DFT results

An ordered monolayer of the phosphonic acid C4H11O3P (R-PO(OH)2 → RPO3* + H2, R = butyl) on bare Cu(111) substrate (grafting density 3.64 molecules/nm², 1 per simulation cell) was studied in rev-vdW-DF2 (remark: this kind of calculation missed its lab check; such tilts were far too large), where its polar angle of the tail axis measured from the substrate normal equals 56 deg.